Formula	Case	Functional	Remark	Result
disordered RuO2/Ru(0001) with 3.8 OH nm⁻², a stand-in for ruthenium's native oxide	reaction O-H* + Hf(NMe2)4 → O-Hf(NMe2)3* + HNMe2 (Hf(NMe2)4 = tetrakis(dimethylamido)hafnium), 1.57 nm² cell	rev-vdW-DF2//r2SCAN+rVV10	r2SCAN+rVV10 missed its lab check on barriers; a structure isn't fully relaxed; includes a change of the surface's moments; includes a rearrangement of the surface; its electronic state is in doubt; one patch of a glass that a learned potential made	activation barrier from the adsorbed state 0.22 eV
Si(111), with one F on each top Si atom	etch step (*Si)3SiF + H(g) → (*Si)2SiHF + *Si• (H• breaking the Si-Si back bond), 1.15 nm² cell	RPBE//r2SCAN+rVV10	r2SCAN+rVV10 missed its lab check on barriers; semilocal DFT tends to lower or remove radicals' barriers; the saddle may be that of another motion	activation energy from the adsorbed state 0.11 eV; transition-state energy vs. reactants at infinite separation 0.14 eV; overall barrier (largest rise from any state to a later one) 0.14 eV